Simulation summary

monoclinic ZrO2 in P21/c, Sr on Zr's site next to a vacancy of O, charge +1, spin 1/2, on the O site with 3 Zr at a mean 2.09 Å, about C1 symmetry, nucleus: Zr with 7 O at 2.02 to 2.38 Å, 2.34 Å from the atom with the most spin by HSE (remark: this charge is never the stable one; the isotropic part is numerically unsure by about 3 MHz; the isotropic part lacks core polarization) -> a_iso(⁹¹Zr) 11.4 MHz
HfZrO4 (hafnium zirconium oxide) in Pc, no. 7, F–Y defect pair (F_O–Y_Hf), polar orthorhombic phase, Hf and Zr in alternate (001) planes, charge +1, spin 1/2, on the O site with 2 Hf and 1 Zr at a mean 2.11 Å, about C1 symmetry, nucleus: Zr with 7 O at 2.09 to 2.26 Å, 2.12 Å from the atom with the most spin by DD-PBE0 on HSE06 geometries (remark: a lower, rearranged state exists; the isotropic part is numerically unsure by about 3 MHz; the isotropic part lacks core polarization) -> a_iso(⁹¹Zr) 9.99 MHz